First-principles data

ScInF6 [R-3] by r2SCAN0 => heat of formation -3.7 eV per atom
ZnBeF4 [I4_1/amd] by PBE0 => heat of formation -2.9 eV per atom
Hg4Hf5N4 [P-3m1] by r2SCAN => heat of formation -1.2 eV per atom
LaOI [R-3m] by r2SCAN => heat of formation -2.9 eV per atom
Mn2Si [C2/m] by r2SCAN => heat of formation -0.3 eV per atom
Sr2HfO4 [Pbam] by r2SCAN => heat of formation -3.4 eV per atom
Na3SrNb4O12 [R-3c] by r2SCAN => heat of formation -2.8 eV per atom
Sr6Mg2Sb2Te5 [R-3m] by r2SCAN+rVV10 => heat of formation -1.7 eV per atom
Ba2VI6 [P21/c] by r2SCAN+U+rVV10 => heat of formation -1.6 eV per atom
Rh2AlSn [P4/mmm] by r2SCAN => heat of formation -0.7 eV per atom
B3S4F [P3_121] by r2SCAN => heat of formation -0.9 eV per atom
Na6VO4(O2)2 [P2_1/m] by r2SCAN => heat of formation -1.7 eV per atom